Compound; Space group; Case; Method; Remark; Enthalpy of formation [eV/atom]; experiment
TiMo2TaSi4; Pmm2, orthorhombic; -; vdW-DF3-opt1; doubtful: it includes the strain energy of another functional's geometry; -0.3; -
TaNb3P8; P1, triclinic; -; r2SCAN meta-GGA; -; -0.8; -
MgBe3Te4; P-43m, cubic; -; PET-OMat-S (machine-learned potential); -; -0.4; -
Sc5RhAu4; P4/mmm, tetragonal; -; PET-OMat-S (machine-learned potential); -; -0.8; -
Ba2Ag4InSi3; P-4m2, tetragonal; -; MS-B86bl; -; -0.2; -
MnFe2Al3; P4/mmm, tetragonal; -; WC; -; -0.3; -
SrScIr2Ga2; P-3m1, trigonal; -; r2SCAN+rVV10; -; -0.8; -
Sr2MoAgO6; C2/m, monoclinic; -; DFT (PBEsol); -; -2.1; -
Ta2Sn2S7Se; P3m1, trigonal; -; r2SCAN+rVV10; -; -0.9; -
Ti3Co2NiSi3; Cm, monoclinic; -; SevenNet-0 (machine-learned potential); -; -0.5; -
Sc2Bi2Sb2S9; Cm, monoclinic; -; optB88-vdW; doubtful: it includes the strain energy of another functional's geometry; -1.1; -
NbRh2Zn; Fm-3m, cubic; -; vdW-DF2; -; -0.5; -
C18H4F4N4Se4; P-1, triclinic; -; MS1; doubtful: it includes the strain energy of another functional's geometry; 0.0; -
In5GaAl2N4Sb4; Pm, monoclinic; -; r2SCAN meta-GGA; -; 0.0; -
CrAu2; I4/mmm; -; HSE06 hybrid DFT; doubtful: it includes the strain energy of another functional's geometry; -0.1; -
Ca2LaSbO6; P2_1/c, monoclinic; -; WC; doubtful: it includes the strain energy of another functional's geometry; -2.8; -
InCrFBrCl; Pmm2, orthorhombic; FM; SOGGA; doubtful: it includes the strain energy of another functional's geometry; -1.1; -
HfTe2; P63mc; -; vdW-DF3-opt2; -; -0.8; -
Rb2AgAsF6; Fm-3m; -; MS1; doubtful: it includes the strain energy of another functional's geometry; -2.1; -
CuAl2PSe2; I-4m2, tetragonal; -; DFT (PBEsol); -; -0.6; -
Cu2Au3Sb; Cmmm, orthorhombic; -; BEEF-vdW; -; 0.1; -
TaMoSi2C4; P3m1, trigonal; -; SevenNet-0 (machine-learned potential); -; 0.0; -
NbAs2; Pa-3, cubic; -; r2SCAN meta-GGA; -; 0.1; -
Ca4BiTe2Br; Cmme, orthorhombic; -; PET-OMat-S+D3(BJ) (machine-learned potential); -; -1.5; -
SrAg2BiF8; P-1, triclinic; -; vdW-DF-cx; doubtful: it includes the strain energy of another functional's geometry; -2.5; -
CaB2O4; Cccm, orthorhombic; -; LAK; -; -2.8; CaB2O4 (Pbcn): formation enthalpy -2030.9 kJ/mol, or -3.007 eV/atom (single crystal, 298 K)
Ti5SSe9; P3m1, trigonal; -; rVV10; -; -1.1; -
La2PAs; Fd-3m; -; BEEF-vdW; doubtful: it includes the strain energy of another functional's geometry; -1.6; -
Pt2Ni3; I4/mmm; -; SevenNet-0 (machine-learned potential); -; -0.1; -
KBe2BO3Cl2; R32, rhombohedral; -; r2SCAN meta-GGA; -; -2.6; -
CaMnF6; P312, trigonal; -; vdW-DF-cx; doubtful: it includes the strain energy of another functional's geometry; -3.1; -
BaBiSeS; R3m, rhombohedral; -; r2SCAN meta-GGA; -; -1.2; -